hexagonal AuAl [P6̄m2] by DFT-HSE06 => electronic density of states near the Fermi level (within about 0.4 eV) 0.224 states/eV per atom
VH4O2ICl [Cm] by LDA+U (remark: not the ground state) => theoretical bandgap 2.79 eV
Cd2HgSSe2 [Cmc21], (110) surface, 12.8 Å film by DFT-HSE06 => theoretical Eg (direct) 1.882 eV
cubic CaCu₃Sn₄O₁₂ [Im3̄], neutral O vacancy defect, calculated in a cell of 40 atoms by r2SCAN+D3(BJ)-ATM => total magnetic moment per cell 6 μB, largest single-site spin moment (m_max) 0.674 μB
PdAu₈, (110)-cut slab, slab thickness ca. 12 Å, Miller indices {100} in the underlying cubic lattice, Pt substitution at the outermost Au positions by DFT-PBEsol => electronic density of states near the Fermi level (within about 0.2 eV) 1.168 states/eV per atom
tetragonal lanthanum vanadate [I4₁/a], (001) face, 14.8 Å thick film by WC (remark: doubtful: it includes the strain energy of another functional's geometry) => surface formation energy 0.73 J/m2
monoclinic Ag₄Zn₂Ga₅ [C2/m], (001) face, 12.6 Å thick film by DFT-r2SCAN => WF 4.34 eV
CsCl-type ruthenium aluminide, Mn atom occupying an Al lattice site, 1-in-16 replacement by PET-OMat-S (machine-learned potential) => substitution energy 0.88 eV